First-principles data

LDA predicts that the (100) face of BaAl<sub>2</sub>S<sub>4</sub> [I422] (7.7 Å slab) (remark: doubtful: it includes the strain energy of another functional's geometry) has a surface energy of 0.33 J/m². HSE06 gives the (11-20) surface of MgLu2TiO6 [R-3] (8.1 Å film) a surface energy of 1.11 J/m². HSE06 predicts that the (11-20) surface of Li2BaSrBi2 [P-3m1] (9.9 Å film) has a surface energy of 0.56 J/m². SG4 predicts that the (11-20) face of HfNbCSn [P-3m1] (6.5 Å slab) (remark: doubtful: it includes the strain energy of another functional's geometry) has a surface energy of 2.41 J/m².